Calculated properties

## an O vacancy with added Cl near the interface of HfO2/SiO2 on Si(001), 0.1 Å into the amorphous SiO2 from interface 1, the upper (001) face of Si against SiO2
HSE06 results
remark: one site in one model; the passivant doesn't stay bonded at the defect; its depth differs with its charge; not checked against measurements
ΔE_rxn for passivation (ref. molecular Cl2, EF at Si midgap, neg. = exothermic): -2.56 eV
defect passivation energy with HCl as the reactant and 1/2 H2 as the byproduct (Fermi energy at the center of the silicon bandgap, negative if exothermic): -1.58 eV

## ordinary Si-Si bond with 2 additional chlorine atoms close to the interface between SiO2 and silicon(001), model 2, z = 1.9 Å into Si, with z = 0 at interface 1
r2SCAN results
remark: one site in one model; its depth differs with its charge; not checked against measurements
ΔE_rxn for passivation (ref. molecular Cl2, EF at Si midgap, neg. = exothermic): -1.85 eV
passivation reaction energy (negative if exothermic) from 2 HCl, releasing H2 (Fermi level at mid-gap of Si): 0.09 eV

## V_N–Cl pair near the Si3N4/Al0.25Ga0.75N heterointerface on the polar faces, 1.2 Å inside a-Si3N4, from interface 1, the metal face (0001) of Al0.25Ga0.75N against Si3N4
HISS results
remark: one site in one model; not checked against measurements
passivation energy referenced to molecular Cl2 (negative = exothermic, EF at mid-gap of Al0.25Ga0.75N): -1.90 eV
passivation ΔE (exothermic negative) for reaction with HCl giving off 1/2 H2, Fermi level at gap center of Al0.25Ga0.75N: -0.88 eV